DFT results

Within HSE06 on r2SCAN geometries, a Zn atom (bonded to 5 O; to 4 O without the defect; 2.16 Å from the defect) at interstitial H (charge -1; as a hydroxyl; nearest metals Zn at 2.2 Å, Ga at 2.4 Å, Ga at 2.6 Å, In at 2.7 Å and Ga at 3.1 Å) in amorphous InGaZnO4 (remark: such values missed their lab check; a learned potential made the glass; the structure isn't a minimum in HSE06; metals trap two of the electrons, and in HSE06 such forms are almost never as stable as charge +1; includes a lasting rearrangement of the glass) is found to have a quadrupole coupling C_Q of ⁶⁷Zn of 22.0 MHz.
Within rev-vdW-DF2, an ordered monolayer of the carboxylic acid C9H18O2 (R-COOH → RCOO* + ½ H2, R = octyl) on bare Au(111) (5.49 molecules per nm², 2 per cell) (remark: without the herringbone reconstruction) is found to have a number of gauche bonds in the tails of 0 per cell, a mean number of bonds to the surface of 2 per molecule and a mean bond length from the molecule's O to the surface's Au of 2.23 Å.
Within LAK on r2SCAN geometries, a Zn atom (bonded to 5 O; 3.11 Å from the defect) at an O vacancy (charge +2; the missing O was bonded to 1 Ga and 3 Zn; nearest metals Zn at 2.2 Å, Zn at 2.4 Å, Ga at 2.4 Å, Zn at 2.6 Å and Ga at 3.1 Å) in a-InGaZnO (In:Ga:Zn = 1:1:4) (remark: such values missed their lab check; a learned potential made the glass) is found to have a quadrupole coupling C_Q of ⁶⁷Zn of -6.7 MHz.
A C atom (bonded to 2 H, N and C; one of 4 alike) of gaseous tetrakis(ethylmethylamido)tin (Sn(NEtMe)4) (single molecule in vacuum) was studied in r2SCAN on r2SCAN+rVV10 geometries, where its Bader charge of C (ground state) equals 0.41 e, its Bader charge of C (with the core hole, counting its charge) equals -0.75 e and its range of the initial-state C 1s shifts over the like atoms (highest less lowest) equals 0.16 eV.
Within r2SCAN-D4//ωB97X-D3(BJ), the gas-phase ion-pair formation e⁻ + W(CO)5(NH3) → W(CO)4(NH3)⁻ + CO⁺ + e⁻ (remark: not checked against measurements) is found to have a thermochemical threshold energy at 0 K of 14.36 eV.
Within r2SCAN with HSE06 band edges, a nickel interstitial defect (Ni(i)) in diamond cubic Si [Fd-3m] (remark: a lower state may be missing; a further charge may be stable) is found to have an only stable charge of 0.00 e.
Within DFT (PBEsol), perovskite SrTiO3 ((110) film clamped to the lattice of SrVO3, space group Imm2, pseudocubic axes a ≤ b) (remark: not checked against measurements; functionals disagree on whether it's polar; omits the quantum motion that keeps real SrTiO3 non-polar) is found to have a mean polar displacement of Ti along a of 0.035 Å, a mean polar displacement of Ti along b of 0.035 Å and a mean polar displacement of Ti along c of 0.000 Å.
Within harmonic transition-state theory on rev-vdW-DF2, the reaction Ir(CH2CHCH2)* + O* → Ir(CH2CCH2)* + OH* on the Ir(211) surface (remark: this method missed its lab check on barriers) is found to have a log10 of the forward rate constant in s⁻¹ (200 °C, per site at unit coverages) of -3.7, a log10 of the forward rate constant in s⁻¹ (300 °C, per site at unit coverages) of -0.9, a log10 of the forward rate constant in s⁻¹ (400 °C, per site at unit coverages) of 1.2 and a log10 of the backward rate constant in s⁻¹ (300 °C, per site at unit coverages) of -0.3.
Within PW6B95-D3(BJ)//ωB97X-D3(BJ), gaseous Mo(SiH3O)2Br2 (remark: the singlet is spin-contaminated, so the true gap may be twice this) is found to have an energy of the singlet relative to the triplet of 30.1 kJ/mol.
Within optB88-vdW//r2SCAN+rVV10, the reaction Hf(NMe2)4 → Hf(NMe2)3* + NMe2* (Hf(NMe2)4 = tetrakis(dimethylamido)hafnium) at a full inhibitor layer of pyrrole (bound by pyrrole → C4H4N* + ½ H2; 4.0 per nm²), less one molecule per cell, on bare Cu(111) surface (A = 1.48 nm² per cell) (remark: not checked against measurements; the inhibitors move aside, over an unknown barrier) is found to have a reaction energy (from the separated reactants to the adsorbed products) of -1.55 eV.
A freestanding 1.9 nm thick membrane with (100) surface orientation, made of RuSi [Pm-3m] (conduction along [010] at 300 K, 13 layers of atoms, each face ending in silicon) was studied in PBEsol on rescaled r2SCAN geometries (remark: not checked against measurements), where its ballistic conductance per width (Fermi level shifted by -0.2 eV) equals 14.4 G₀/nm, its ballistic conductance per width (Fermi level shifted by -0.1 eV) equals 16.1 G₀/nm, its ballistic conductance per width (Fermi level shifted by +0.1 eV) equals 14.7 G₀/nm and its ballistic conductance per width (Fermi level shifted by +0.2 eV) equals 12.7 G₀/nm.
Within DFT (PBEsol), HfN [Fm-3m] (in shear on (001) along [110], other stresses relaxed) (remark: not checked against measurements) is found to have an engineering shear strain at the peak stress of 29.8 %.
the gas-phase reaction [InCl2(SMe)]2 → 2 InCl2(SMe) was studied in CCSD(T)//PBE0-D3(BJ) (remark: not checked against measurements), where its dissociation enthalpy at 298 K equals 173.6 kJ/mol.
SiH3 on bare C54-phase TiSi2(001) (associative (non-dissociative) adsorption at 0.64 nm⁻²) was studied in r2SCAN+rVV10 (remark: not checked against measurements; the thin slab distorts; the surface is metastable, as it has a lower form), where its adsorption energy (negative if bound) equals -2.95 eV.
Within hybrid DFT (HSE06), Si on In's site next to a vacancy of In in zinc-blende InP [F-43m] (in the lowest form on its migration path) (remark: the same calculation in r2SCAN missed its lab check) is found to have a relaxation volume (charge -2, Fermi level at the valence band top) of -36.6 Å³ and a relaxation volume (charge -2, Fermi level at the conduction band bottom) of -65.0 Å³.
the isolated neutral B–Os diatomic system (collision: head-on, energy: CM frame, electronic state: lowest found) was studied in scalar-relativistic Hartree-Fock (remark: not checked against measurements), where its distance of closest approach (at 1000 eV) equals 0.419 Å and its distance of closest approach (at 3000 eV) equals 0.2738 Å.